Computed values

compound & symmetry & system & method & remark & formation energy [eV] \\
\hline
vacancy-ordered double perovskite Cs2TeCl6 & Fm-3m & neutral Cl vacancy, 36-atom cell, from the pure elements & GGA-PBEsol & - & 1.99 \\
La6SnBi & P4/mmm & neutral La vacancy (next to 4 Bi and 8 La), 32-atom cell, from the pure elements & DFT-LDA & doubtful: it includes the strain energy of another functional's geometry & 1.35 \\
Pt$_2$Al & I4/mmm & neutral Al vacancy, Al-rich environment, 27 atoms per supercell & SevenNet-l3i5 (machine-learned potential) & - & 2.84 \\
LaRu$_2$Ga$_3$ & P6/mmm & neutral La vacancy, 36-atom cell, chemical potentials of the pure elements & r²SCAN & - & 3.55 \\
Hf$_3$PdNiAuAl$_3$ & P3 & neutral Pd-on-Hf antisite defect, 27-atom cell, chemical potentials of the pure elements & HSE & doubtful: it includes the strain energy of another functional's geometry & 0.84 \\
BiSb$_5$Se$_3$Te$_6$ & P3m1 & neutral Bi-on-Se antisite defect (next to 6 Sb), 45-atom cell, chemical potentials of the pure elements & HSE06+D3(BJ) & doubtful: it includes the strain energy of another functional's geometry & 1.65 \\
Ba$_2$Au$_3$Zn$_4$Sn & C222 & neutral Sn-on-Au antisite defect (4-fold site), 30-atom cell, chemical potentials of the pure elements & GGA-PBEsol & - & 0.06 \\
Zr$_3$Ru$_4$Ga & P4/mmm & neutral Ga vacancy, 32-atom cell, chemical potentials of the pure elements & MACE-MPA-0 (machine-learned potential) & - & 3.02 \\
Al$_8$PAs$_5$Sb$_2$ & Cm & neutral As-on-Al antisite defect (site 8 of 8), 48-atom cell, chemical potentials of the pure elements & SevenNet-l3i5 (machine-learned potential) & - & 1.08 \\
W$_2$MoSe$_2$Te$_4$ & P3m1 & neutral W vacancy (next to 6 Te), 36-atom cell, chemical potentials of the pure elements & r²SCAN+rVV10 & - & 2.39 \\
Nb$_3$V$_2$C$_2$N$_3$ & P3m1 & neutral Nb vacancy (site 3 of 3), 40-atom cell, chemical potentials of the pure elements & GGA-PBEsol & - & 4.16 \\
Al$_4$NAs$_3$ & C2 & neutral As vacancy (site 2 of 2), 48-atom cell, chemical potentials of the pure elements & r²SCAN & doubtful: it includes the strain energy of another functional's geometry & 1.73 \\
TaSn$_2$S$_2$Se$_4$ & P3m1 & neutral Se vacancy (site 3 of 4), 36-atom cell, chemical potentials of the pure elements & SevenNet-l3i5 (machine-learned potential) & doubtful: it includes the strain energy of another functional's geometry & 0.78 \\
Sc$_4$AgZn$_2$Al & R-3m & neutral Sc-on-Al antisite defect, 32-atom cell, chemical potentials of the pure elements & HSE & doubtful: it includes the strain energy of another functional's geometry & 1.99 \\
Cd4Zn2S5Te & Cm & neutral Cd vacancy (site 1 of 4), 24-atom cell, from the pure elements & r²SCAN & - & 3.83 \\
Nb$_4$Ru$_5$Zn & P4/mmm & neutral Nb vacancy (14-fold site), 40-atom cell, chemical potentials of the pure elements & MACE-MPA-0 (machine-learned potential) & - & 2.73 \\
Ga$_2$Al$_2$NP$_3$ & R3m & neutral N vacancy, 32-atom cell, chemical potentials of the pure elements & HSE & doubtful: it includes the strain energy of another functional's geometry & 2.22 \\
Y$_3$PtPd$_2$In$_3$ & P31m & neutral Y vacancy, 27-atom cell, chemical potentials of the pure elements & r²SCAN & - & 3.26 \\
Ga5AlAs2Sb4 & Cm & neutral Sb-on-As antisite (next to 2 Al and 2 Ga), 36-atom cell, from the pure elements & GGA-PBEsol & - & 0.42 \\
Ca$_2$Ni$_3$CuGa$_4$ & P-4m2 & neutral Ni vacancy (5-fold site), 30-atom cell, chemical potentials of the pure elements & r²SCAN+rVV10 & - & 0.76 \\
Ti4PdS8 & I-4m2 & neutral Pd-on-Ti antisite, 26-atom cell, from the pure elements & PET-OMat-S (machine-learned potential) & - & 3.20 \\
Ba$_2$IrPt$_3$Ge$_4$ & P-4m2 & neutral Ba self-interstitial, 30-atom cell, chemical potentials of the pure elements & GGA-PBEsol & - & 3.71 \\
Ti$_3$S$_4$Se$_2$ & P3m1 & neutral S vacancy (site 4 of 4), 36-atom cell, chemical potentials of the pure elements & rVV10 & - & 2.83 \\
CaLa$_2$Ru & C2/m & neutral Ru-on-La antisite defect (3-fold site), 24-atom cell, chemical potentials of the pure elements & r²SCAN+SOC & - & 2.04 \\
La$_4$Cu$_3$Bi$_8$ & P-4m2 & neutral Cu vacancy (site 2 of 3), 30-atom cell, chemical potentials of the pure elements & r²SCAN & - & -0.22 \\
RhHg$_2$ & P4/mmm & neutral Hg-on-Rh antisite defect, Rh-rich environment, 24 atoms per supercell & HSE & doubtful: it includes the strain energy of another functional's geometry & 1.21 \\
Y3Sn7 & Cmmm & neutral Sn vacancy (site 2 of 4), 30-atom cell, Y-rich & GGA-PBEsol & - & 0.95 \\
La$_8$PtAs$_3$Te$_4$ & R-3m & neutral As vacancy, 32-atom cell, chemical potentials of the pure elements & PET-OMat-S (machine-learned potential) & - & 3.93 \\
W$_3$Mo$_3$Ni$_2$ & P4mm & neutral W-on-Ni antisite defect (next to 4 Mo and 8 W), 32-atom cell, chemical potentials of the pure elements & HSE & doubtful: it includes the strain energy of another functional's geometry & 1.24 \\
GeSi$_7$C$_7$Sn & Cm & neutral Ge-on-Si antisite defect (site 5 of 7), 48-atom cell, chemical potentials of the pure elements & r²SCAN & - & 1.11 \\
Pd5Al2 & P-1 & neutral Al vacancy, 28-atom cell, Al-rich & HSE & doubtful: it includes the strain energy of another functional's geometry & 3.31 \\
Mg$_3$Cd$_2$ZnSe$_6$ & P3m1 & neutral Mg vacancy (site 1 of 3), 48-atom cell, chemical potentials of the pure elements & GGA-PBEsol & - & 4.82 \\